Computed values

Y2ZnSi in P4/mmm | SevenNet-0 (machine-learned potential) (remark: without LO-TO splitting) | top optical phonon 192 cm⁻¹
Ta7CrAu4 intermetallic in I4mm, #107 | PET-OMat-S (machine-learned potential) (remark: without LO-TO splitting) | top optical phonon 223 cm⁻¹
Al2Si2O7 in Fd-3m, on the lattice of Sc2Si2O7 | GGA-PBEsol (remark: without LO-TO splitting) | top optical phonon 859 cm⁻¹
CdMgZn2Ca2Ba in R3m, #160 | PET-OMAD-S (machine-learned potential) (remark: without LO-TO splitting) | top optical phonon 226 cm⁻¹
Hf2NbGa2 intermetallic in P4/mbm, #127 | HSE (remark: without LO-TO splitting) | top optical phonon 270 cm⁻¹
LaMg5Ga2 intermetallic in Immm, #71 | SevenNet-0 (machine-learned potential) (remark: without LO-TO splitting) | top optical phonon 229 cm⁻¹
calcium scandium tantalum oxide (Ca2ScTaO6) in P4/mmm, #123 | GGA-PBEsol (remark: without LO-TO splitting) | top optical phonon 828 cm⁻¹
nickel indium phosphide (Ni5InP) in P4/mmm, #123 | GGA-PBEsol (remark: without LO-TO splitting) | top optical phonon 395 cm⁻¹